First-principles data

Compound	Space group	Case	Theory	Remark	Result
IrSi	Pnma	free-standing 0.47 nm diameter [010] nanowire, 4 atoms per repeat, as Ir2Si2	r2SCAN meta-GGA	-	N(EF) 0.357 states/(eV atom)
non-crystalline Ir65Si35	-	quenched from the melt	DFT (PBEsol)	not fully relaxed; a learned potential made the glass	electronic density of states at the Fermi energy 0.56 states/(eV atom)
AlIr	Pm-3m	antisite mixing between the sublattices, LRO parameter 0.51, ordered = 1, random = 0	r²SCAN on PBEsol geometries	the lattice partly rebuilt itself on relaxing; a cell changed shape, which a film might not allow; not fully relaxed	N(EF) 0.38 states/(eV atom); energy per atom relative to the perfect crystal 0.408 eV per atom
NiSi2	Fm-3m	randomly located nickel vacancy defects (V_Ni), defect-to-lattice-site ratio 12.1:100, corresponding to 36% of the nickel positions	r²SCAN on PBEsol geometries	-	N(EF) 0.29 states/(eV atom)
AlCu	C2/m	Al randomly substituted for Cu, defect-to-lattice-site ratio 3.0:100, corresponding to 6% of the copper positions	r²SCAN on PBEsol geometries	-	N(EF) 0.22 states/(eV atom)
Ti	P63/mmc	randomly placed Si atoms on Ti sites, 3.1 per 100 lattice sites	DFT (PBEsol)	-	N(EF) 0.97 states/(eV atom)
NbAs	I41md	free-standing 0.59 nm thick (001) film, 4 atomic layers, unlike faces with the top one Nb-terminated, with 8.3 O atoms/nm² adsorbed in an ordered layer on the top face	RPBE on rescaled r²SCAN geometries	-	density of states at the Fermi energy per conductor atom 0.390 states/(eV atom)
NiSi	Pnma	randomly placed Si vacancies, 3.1 per 100 lattice sites, or 6% of the Si sites	DFT (PBEsol)	a cell changed shape, which a film might not allow	N(EF) 0.27 states/(eV atom)
Co	P63/mmc	free-standing 2.97 nm thick (0001) film, 15 atomic layers	DFT (PBEsol)	-	N(EF) 0.863 states/(eV atom)
VAl3	I4/mmm	V randomly substituted for Al, D022 structure, 6.2 per 100 lattice sites, or 8% of the Al sites, begun with parallel moments	r²SCAN on PBEsol geometries	this functional tends to overestimate metals' moments	N(EF) 0.31 states/(eV atom)
ScAl3	Pm-3m	C atoms randomly occupying interstitial sites, 12.0 for every 100 atomic sites of the perfect crystal	r²SCAN on PBEsol geometries	-	N(EF) 0.33 states/(eV atom)
Mo2N	I4_1/amd	randomly located molybdenum vacancy defects (V_Mo), defect-to-lattice-site ratio 12.0:100, corresponding to 18% of the molybdenum positions	r²SCAN on PBEsol geometries	the perfect host distorts too; even the perfect host changes shape in PBEsol, so it may not keep this structure	N(EF) 0.49 states/(eV atom)